Computed values

Compound	Case	Theory	298 K reaction entropy at 1 bar [J/(mol K)]	ΣZPE(products) − ΣZPE(reactants) [kJ/mol]
the gas-phase reaction Si(CH3)3(OCH3) + Si(NH2)(OSiH3)3 → Si(CH3)3(NH2) + Si(OCH3)(OSiH3)3	second reactant: a molecular model of an amino group on oxide; surface modeled: silicon oxynitride	ωB97X-D3(BJ)	4.6	-0.3
homogeneous gas reaction RhCl(CO)₂ + H → Rh(CO)₂ + HCl (abstraction by H)	-	ωB97X-D3(BJ)	30.7	10.5
homogeneous gas reaction SiH₄ + O → SiH₃ + OH (abstraction by O)	-	ωB97X-D3(BJ)	35.0	-4.3
ligand redistribution SiHCl₃(g) + SiH₂I₂(g) → SiHCl₂I(g) + SiH₂ClI(g)	-	ωB97X-D3(BJ)	16.5	0.0
gas-phase oxidative addition Ir(hfac)(CO) + H2 → IrH2(hfac)(CO)	hfac: hexafluoroacetylacetonate	ωB97X-D3(BJ)	-118.6	17.9
ligand redistribution TiI₄(g) + BCl₃(g) → TiClI₃(g) + BCl₂I(g)	-	ωB97X-D3(BJ)	28.0	-0.8
ligand redistribution Co(CH₂CHCH₂)(CO)₃(g) + AlCl₃(g) → CoCl(CO)₃(g) + Al(CH₂CHCH₂)Cl₂(g)	-	ωB97X-D3(BJ)	62.4	-11.7
the gas-phase insertion WOCl4 + SiCl2 → WO(SiCl3)Cl3	-	ωB97X-D3(BJ)	-169.3	6.2
ligand redistribution WOCl₄(g) + SiH₂I₂(g) → WOCl₃I(g) + SiH₂ClI(g)	-	ωB97X-D3(BJ)	17.8	0.3
the gas-phase reaction Hf(CH3O)(MeCp)2(CH3) + Si(OH)(NH2)3 → Hf(OSi(NH2)3)(MeCp)2(CH3) + CH3OH	second reactant: a molecular model of a silanol on nitride; surface modeled: silicon nitride	ωB97X-D3(BJ)	-29.6	1.2
the gas-phase reaction MoO2Br2 + Si(OCH3)(OSiH3)3 → MoO2(CH3O)Br + SiBr(OSiH3)3	second reactant: a molecular model of a methoxy group; surface modeled: silica	ωB97X-D3(BJ)	9.5	-1.6
insertion reaction MoCl₄ + SiH₂ → Mo(SiH₂Cl)Cl₃ in the gas phase	-	ωB97X-D3(BJ)	-141.2	16.7
the gas-phase reaction Hf(CH3)2Cp2 + Si(OH)(OSiH3)3 → Hf(OSi(OSiH3)3)(CH3)Cp2 + CH4	second reactant: a molecular model of a lone silanol; surface modeled: silica	ωB97X-D3(BJ)	-84.1	3.7
oxidative addition step Ir(acac)(CO)₂ (g) + HCl (g) → IrH(acac)Cl(CO)₂ (g)	acac: acetylacetonate	ωB97X-D3(BJ)	-139.6	10.2
the gas-phase reaction Ru(C2H5)Cp(CO)2 + B(OH)(OSiH3)2 → Ru(OB(OSiH3)2)Cp(CO)2 + C2H6	second reactant: a molecular model of boron's hydroxyl; surface modeled: silica	ωB97X-D3(BJ)	-36.5	-3.4
the gas-phase reaction HfCpCl3 + SiH(OSiH3)3 → Hf(Si(OSiH3)3)CpCl2 + HCl	second reactant: a molecular model of a hydride; surface modeled: silica	ωB97X-D3(BJ)	-37.1	-7.6
the gas-phase abstraction HfF4 + CH3 → HfF3 + CH3F	-	ωB97X-D3(BJ)	19.1	18.5
the gas-phase insertion NbCl5 + SiF2 → Nb(SiClF2)Cl4	-	ωB97X-D3(BJ)	-162.3	8.0
gas-phase reaction Hf(MeCp)2(CH3)2 + Si(NH2)4 → Hf(NHSi(NH2)3)(MeCp)2(CH3) + CH4	second reactant: a molecular model of an amino group; surface modeled: silicon nitride	ωB97X-D3(BJ)	-34.8	-0.6
ligand redistribution GaF₃(g) + SiH₂Cl₂(g) → GaClF₂(g) + SiH₂ClF(g)	-	ωB97X-D3(BJ)	13.8	1.0
the gas-phase oxidative addition RhCp + Si2H6 → Rh(SiH3)2Cp	-	ωB97X-D3(BJ)	-157.9	8.4
homogeneous gas reaction IrCl₃ + H → IrCl₂ + HCl (abstraction by H)	-	ωB97X-D3(BJ)	16.1	14.4
the gas-phase addition WOF4 + CH3OH → W(CH3O)(OH)F4	-	ωB97X-D3(BJ)	-146.9	4.2
gas-phase oxidative addition Ir(MeCp) + SiH2Cl2 → IrH(SiHCl2)(MeCp)	-	ωB97X-D3(BJ)	-195.6	8.3